r2SCAN+rVV10 run on rhombohedral Bi(0001)/cubic Cu(111) finished: work of separation = 1.21 J/m², shortest distance across = 2.62 Å, contact potential = -0.804 eV